Simulation summary

| Crystal | Functional | Remark | Energy of the doublet relative to the quartet [kJ/mol] |
|---|---|---|---|
| gaseous Rh(OH)3F3 | PBE0-D3(BJ)//ωB97X-D3(BJ) | the doublet is spin-contaminated, so the true gap may be twice this | 5.6 |